crystal; symmetry; functional; result
Ni2Bi3; R-3c; r2SCAN; "PDOS(E_F) of nickel 3d orbitals per eV per atom of Ni 0.55; PDOS(E_F) of bismuth 6s orbitals per eV per atom of Bi 0.056; PDOS(E_F) of bismuth 6p orbitals per eV per atom of Bi 0.44"
NbV3W2; Cmmm; r2SCAN; heat of formation -0.03 eV atom⁻¹
rhombohedral Ag2 Au9 Ca1; R-3m, #166; r2SCAN; heat of formation -0.20 eV atom⁻¹
orthorhombic Ge5 La2 Rh3; Ibam, #72; r2SCAN; heat of formation -0.89 eV atom⁻¹